DFT results

compound  case  theory  Si–H internuclear separation for the new bond in the first-listed product [Å]  first-product Mayer bond order for the newly created Si–H bond  Hirshfeld charge q(Si) in the first product [e]  distance between the newly bonded Si and O atoms in the second product [Å]  Si-O Mayer BO (bond formed, product 2)  Hirshfeld atomic charge of Si in the second reaction product [e]
the gas-phase reaction Si(OCH3)3(CH2CH2CH3) + SiH(NH2)3 → SiH(OCH3)2(CH2CH2CH3) + Si(NH2)3(OCH3)  second reactant: a molecular model of a hydride on nitride; surface modeled: silicon nitride  ωB97X-D3(BJ)  1.49  0.96  0.45  1.65  1.14  0.49